DFT results

compound & symmetry & case & theory & remark & energy relative to the Pnnm order [meV/atom] \\
\hline
Ba2SO & C2/m & P2/m order with 25% unlike pairs & TM & doubtful: it includes the strain energy of another functional's geometry & -33.69 \\